## IrAl3 [P63/mmc], Na3As-type structure, in tension along [0001], other stresses relaxed
r2SCAN results
volume change at 15% tensile strain: 12.0 %
volume change at 17.5% tensile strain: 14.1 %

## Ru [P63/mmc], ordered alloy with Hf on 1 of 16 Ru sites, neutral Ru15Hf cell of symmetry P-6m2, in tension along [0001], other stresses relaxed
r2SCAN results
remark: run without spin, though a magnetic state lies lower at the highest stress
volume change at 1% tensile strain: 0.5 %
volume change at 2.5% tensile strain: 1.3 %
volume change at 5% tensile strain: 2.8 %
volume change at 7.5% tensile strain: 4.3 %
volume change at 10% tensile strain: 5.8 %
volume change at 12.5% tensile strain: 7.2 %